Computed values

alpha-Sr₂VO₄ [I4/mmm] by Meep, on r²SCAN+U with the gap of HSE06 => polarization extinction ratio (PER) of the wire grid at 365 nm 0.1 dB, wire-grid transmission for the passed polarisation at 365 nm 96 %
cubic Ca₃Ni₄Ga₄ [I4̄3m] by Meep, on r²SCAN => polarization extinction ratio (PER) of the wire grid at 365 nm 20.5 dB, wire-grid transmission for the passed polarisation at 365 nm 64 %
YAu3Ga2 [C2/m] by Meep, on r²SCAN => polarization extinction ratio (PER) of the wire grid at 365 nm 23.7 dB, wire-grid transmission for the passed polarisation at 365 nm 66 %
monoclinic Rb₃Ag₂F₆ [C2/c] by Meep, on r²SCAN with the gap of HSE06 => polarization extinction ratio (PER) of the wire grid at 365 nm 0.1 dB, wire-grid transmission for the passed polarisation at 365 nm 96 %
triclinic Y₃CuO₆ [P1̄] by Meep, on r²SCAN+U with the gap of HSE06 => polarization extinction ratio (PER) of the wire grid at 365 nm 9.5 dB, wire-grid transmission for the passed polarisation at 365 nm 75 %
tetragonal Hf₄CoPt [I422] by Meep, on r²SCAN => polarization extinction ratio (PER) of the wire grid at 365 nm 25.5 dB, wire-grid transmission for the passed polarisation at 365 nm 66 %
γ-orthorhombic B by Meep, on r²SCAN with the gap of HSE06 => polarization extinction ratio (PER) of the wire grid at 365 nm 14.3 dB, wire-grid transmission for the passed polarisation at 365 nm 76 %
orthorhombic BaLa₃Te₄ [Cmmm] by Meep, on r²SCAN+rVV10 => polarization extinction ratio (PER) of the wire grid at 365 nm 8.8 dB, wire-grid transmission for the passed polarisation at 365 nm 81 %
rhombohedral LaYO₂ [R3̄m] by Meep, on r²SCAN => polarization extinction ratio (PER) of the wire grid at 365 nm 2.7 dB, wire-grid transmission for the passed polarisation at 365 nm 69 %
D03 Fe₃Ga by Meep, on r²SCAN => polarization extinction ratio (PER) of the wire grid at 365 nm 27.8 dB, wire-grid transmission for the passed polarisation at 365 nm 67 %
AlB2-type TaB₂ by Meep, on r²SCAN => polarization extinction ratio (PER) of the wire grid at 365 nm 17.1 dB, wire-grid transmission for the passed polarisation at 365 nm 61 %
hexagonal Y₃AlN₂ [P6₃/mmc] by Meep, on r²SCAN => polarization extinction ratio (PER) of the wire grid at 365 nm 13.0 dB, wire-grid transmission for the passed polarisation at 365 nm 64 %
PuIn3 [Pm-3m] by Meep, on r²SCAN => polarization extinction ratio (PER) of the wire grid at 365 nm 23.4 dB, wire-grid transmission for the passed polarisation at 365 nm 67 %
rhombohedral YZr₃N₄ [R3̄m] by Meep, on r²SCAN => polarization extinction ratio (PER) of the wire grid at 365 nm 3.4 dB, wire-grid transmission for the passed polarisation at 365 nm 77 %
A15 V₃Si by Meep, on r²SCAN => polarization extinction ratio (PER) of the wire grid at 365 nm 35.3 dB, wire-grid transmission for the passed polarisation at 365 nm 68 %
monoclinic Ni₃(PO₄)(P₂O₇) [P2₁/c] by Meep, on r²SCAN with the gap of HSE06 => polarization extinction ratio (PER) of the wire grid at 365 nm 2.4 dB, wire-grid transmission for the passed polarisation at 365 nm 83 %